Computed values

Cs4SSe (R-3m), neutral S monovacancy (V_S), 24 atoms/cell
functional: MGGAC
remark: doubtful
calculated electronic gap between occupied and empty levels: 0.580 eV

ZnGaBi (F-43m), neutral interstitial N (N_i), 24 atoms/cell
functional: r2SCAN
calculated electronic gap between occupied and empty levels: 0.000 eV

In4N3P (Pm), substitutional As impurity at the N site (As_N) (site 2 of 3), site fraction 1/12
functional: LDA
calculated electronic gap between occupied and empty levels: 0.000 eV

Cu2HgSiSe4 (Pmn21)
functional: LDA
calculated electronic gap between occupied and empty levels: 0.045 eV

RbMgBiCl6 (P312), neutral interstitial Li (Li_i), 27 atoms/cell
functional: M08-SO
calculated electronic gap between occupied and empty levels: 4.209 eV
net μ_spin per cell: 1 Bohr magnetons
maximum spin magnetic moment on a single atom: 0.506 Bohr magnetons

HfTiPtS6 (P3m1), substitutional As impurity at the S site (As_S) (site 6 of 6), site fraction 1/24
functional: r2SCAN+rVV10
remark: doubtful: the moment doesn't fit the electron count, so bands are partly filled on this k-mesh
calculated electronic gap between occupied and empty levels: 0.000 eV

rock-salt ZnO (Fm-3m), neutral Zn vacancy, 32-atom cell
functional: DD-PBE0
calculated electronic gap between occupied and empty levels: 0.000 eV
net μ_spin per cell: 2 Bohr magnetons
maximum spin magnetic moment on a single atom: 0.129 Bohr magnetons

Cu2HgSnTe4 (I-42m)
functional: r2SCAN+D3(BJ)-ATM
calculated electronic gap between occupied and empty levels: 0.000 eV

Ga7P2As2Sb3 (P1), substitutional Cd impurity at the Ga site (Cd_Ga) (next to 4 Sb), site fraction 1/14
functional: BLYP+D3(BJ)
calculated electronic gap between occupied and empty levels: 0.000 eV

CdZn3SnO6 (R3m), neutral Sn antisite on the Zn site (Sn_Zn) (site 2 of 3), 33 atoms/cell
functional: vdW-DF-cx
calculated electronic gap between occupied and empty levels: 0.029 eV

Ca3BSbO3 (P6_3/mmc), substitutional Cl impurity at the O site (Cl_O), site fraction 1/18
functional: DD-RSH-CAM
calculated electronic gap between occupied and empty levels: 0.000 eV

CaAl2O4 (P21/m), Sn substituting for Al (site 1 of 2), 1 in 8
functional: CAM-B3LYP
calculated electronic gap between occupied and empty levels: 4.105 eV
net μ_spin per cell: 1 Bohr magnetons
maximum spin magnetic moment on a single atom: 0.318 Bohr magnetons

Sc3In2Al3N8 (P3m1), neutral N monovacancy (V_N) (next to 3 Al and 1 In), 48 atoms/cell
functional: DD-r2SCANH
calculated electronic gap between occupied and empty levels: 0.000 eV
net μ_spin per cell: 1 Bohr magnetons
maximum spin magnetic moment on a single atom: 0.058 Bohr magnetons

Hg2Zn2S3Te (Pm), substitutional Al impurity at the Zn site (Al_Zn) (site 2 of 4), site fraction 1/8
functional: PBEsol
calculated electronic gap between occupied and empty levels: 0.000 eV

Mg2Zn6S7Se (Pm), P substituting for S (site 1 of 7), 1 in 14
functional: HSE06
calculated electronic gap between occupied and empty levels: 0.000 eV

CuAsF5 (C2/c)
functional: HSE06+D3(BJ)
remark: not the ground state
calculated electronic gap between occupied and empty levels: 4.290 eV
maximum spin magnetic moment on a single atom: 0.831 Bohr magnetons